{"compound": "La8Ir5Pd intermetallic", "space_group": "I-4", "system": "(100) surface plane, outermost layer IrPd, subsurface 2 La and, on the other side, outermost layer 2 La, subsurface Ir", "method": "DFT-r2SCAN", "mean surface energy [J/m²]": 0.97, "mean tensile surface stress averaged over directions [N/m]": 1.0}
{"compound": "U2W3Si4 (uranium tungsten silicide)", "space_group": "P2_1/c", "system": "(001) surface plane, outermost layer W, subsurface U and, on the other side, outermost layer U, subsurface 2 Si", "method": "DFT-r2SCAN", "mean surface energy [J/m²]": 2.12, "mean tensile surface stress averaged over directions [N/m]": 2.5}
{"compound": "sulvanite-type Cu3VTe4", "space_group": "P-43m", "system": "(111) surface, ending in V over 4 Te and, on the other side, ending in 3 Cu over 4 Te", "method": "r2SCAN+rVV10", "mean surface energy [J/m²]": 0.69, "mean tensile surface stress averaged over directions [N/m]": 0.1}
{"compound": "Eu2Os3B5 (europium osmium boride)", "space_group": "C2", "system": "(001) surface plane, outermost layer a half layer of Eu, subsurface B", "method": "DFT-r2SCAN", "mean surface energy [J/m²]": 2.02, "mean tensile surface stress averaged over directions [N/m]": 1.6}
{"compound": "BaMg12 intermetallic", "space_group": "I4/mmm", "system": "(100) surface plane, outermost layer Mg, subsurface Mg and 4 Mg and, on the other side, outermost layer BaMg4, subsurface Mg", "method": "DFT-r2SCAN", "mean surface energy [J/m²]": 0.73, "mean tensile surface stress averaged over directions [N/m]": 0.3}
{"compound": "LaPd2SbP(001) surface", "space_group": "P4/nmm", "system": "outermost layer a half layer of La, subsurface Pd and, on the other side, outermost layer a half layer of La, subsurface Sb", "method": "DFT-r2SCAN", "mean surface energy [J/m²]": 1.32, "mean tensile surface stress averaged over directions [N/m]": 0.3}
{"compound": "Cs3Zr7BCl20", "space_group": "R-3c", "system": "(01-12) surface, ending in Cl over Cl and, on the other side, ending in 2 Cl over Zr", "method": "r2SCAN+rVV10", "mean surface energy [J/m²]": 0.23, "empty surface states below conduction bottom [eV]": 0.21, "mean tensile surface stress averaged over directions [N/m]": 0.2}
{"compound": "ThAuSi", "space_group": "P-6m2", "system": "(0001) surface, ending in Th over AuSi and, on the other side, ending in AuSi over Th", "method": "DFT-r2SCAN", "mean surface energy [J/m²]": 1.78, "mean tensile surface stress averaged over directions [N/m]": 1.3}
{"compound": "Li4Ba intermetallic", "space_group": "P6_3/mmc", "system": "(10-10) surface plane, outermost layer 2 Ba, subsurface 2 Ba and, on the other side, outermost layer 4 Li, subsurface Li", "method": "DFT-r2SCAN", "mean surface energy [J/m²]": 0.45, "mean tensile surface stress averaged over directions [N/m]": 0.2}
{"compound": "DyCu4Au intermetallic", "space_group": "F-43m", "system": "(100) surface plane, outermost layer a half layer of Cu, subsurface Au and, on the other side, outermost layer a half layer of Cu, subsurface Dy", "method": "DFT-r2SCAN", "mean surface energy [J/m²]": 1.59, "mean tensile surface stress averaged over directions [N/m]": 1.2}
{"compound": "Sc5Ag4Zn", "space_group": "P4/mmm", "system": "(001) surface, ending in Sc over Zn and, on the other side, ending in Ag over Sc, Ag, Sc, Ag, Sc and Ag", "method": "DFT-r2SCAN", "mean surface energy [J/m²]": 1.40, "mean tensile surface stress averaged over directions [N/m]": 1.5}
{"compound": "Y4Mg3Ru2 intermetallic", "space_group": "P2/m", "system": "(100) surface plane, outermost layer Mg, subsurface Y and, on the other side, outermost layer Y, subsurface Mg", "method": "DFT-r2SCAN", "mean surface energy [J/m²]": 0.78, "mean tensile surface stress averaged over directions [N/m]": 1.2}
{"compound": "Ni3Pt5 intermetallic", "space_group": "P4/mmm", "system": "(001) surface plane, outermost layer Pt, subsurface Ni, Pt and Ni and, on the other side, outermost layer Pt, subsurface Ni, Pt, Pt, Ni, Pt and Ni", "method": "DFT-r2SCAN", "mean surface energy [J/m²]": 1.79, "mean tensile surface stress averaged over directions [N/m]": 3.3}
{"compound": "Y5Ir3", "space_group": "P63/mcm", "system": "(0001) surface, ending in Y3Ir3 over 2 Y and, on the other side, ending in 2 Y over Y3Ir3", "method": "DFT-r2SCAN", "mean surface energy [J/m²]": 1.01, "mean tensile surface stress averaged over directions [N/m]": 1.1}
{"compound": "Zr6MnGe2 (zirconium manganese germanide)", "space_group": "P-62m", "system": "(0001) surface plane, outermost layer Zr3Ge2, subsurface Zr3Mn and, on the other side, outermost layer Zr3Mn, subsurface Zr3Ge2", "method": "DFT-r2SCAN", "mean surface energy [J/m²]": 1.74, "mean tensile surface stress averaged over directions [N/m]": 1.6}
{"compound": "Mg2AgSn", "space_group": "P4/mmm", "system": "(001) surface, ending in Sn over Mg and, on the other side, ending in Mg over Ag", "method": "DFT-r2SCAN", "mean surface energy [J/m²]": 0.57, "mean tensile surface stress averaged over directions [N/m]": 0.3}